Calculations on RuNbO₄ (C2/m) (ISPIN = 1) with r2SCAN meta-GGA yield an energy of formation of -2.03 eV per atom.

Calculations on BiNbO4 (P-1) with r2SCAN+rVV10 yield a density of 7.49 g/cm³, an energy above competing phases of -31 meV/atom and a cohesive energy of 5.77 eV/atom. In the lab, BiNbO4 (phase not stated) shows a density of 7.297 g/cm³ (from XRD lattice parameters).

Calculations on Y3NiSi3 (Imm2) with r2SCAN meta-GGA yield an energy of formation of -0.84 eV per atom.

Calculations on a (10-14) slab of dolomite-type BaTi(BO₃)₂ (R-3) (slab: large) with r2SCAN meta-GGA yield an adsorption energy of O by the try's functional of 3.29 eV.

Calculations on a (001) slab of Nb₂S (C2/m) with RPBE yield an adsorption energy of whole H2 in RPBE of -0.15 eV.

With r2SCAN meta-GGA, we obtain for a (311) slab of ReOs (Pmma) a work function of 4.57 eV.

With r2SCAN meta-GGA, we obtain for Sc₂Mg₃Ru (P4/mmm) an energy of formation of -0.29 eV per atom.

Calculations on CaPdF₄ (I4/mcm) with HSE06 hybrid DFT yield a calculated least direct gap of 3.43 eV.

With r2SCAN meta-GGA, we obtain for a (102) slab of In₄Sb₃Se (I-42m) (remark: on (102), next to In and Sb) an energy of H2's fragments side by side in r2SCAN of 0.55 eV.

With HSE06 hybrid DFT, we obtain for Bi₄GeTe₇ (P-3m1) a calculated least direct gap of 0.79 eV and a calculated band gap with spin-orbit coupling of 0.06 eV. When it is measured, the band gap is 0.22 eV (0 K) and the band gap is 0.21 eV (electrical resistivity).

With r2SCAN meta-GGA, we obtain for PaTiTc₂ (Fm-3m) a surface energy of the lowest termination of the easiest face of 1.52 J/m².

Calculations on Mn₅Co₆Al (P-3m1) (elements: metals) with r2SCAN meta-GGA yield an energy of the cheapest swap of two unlike atoms of -0.38 eV.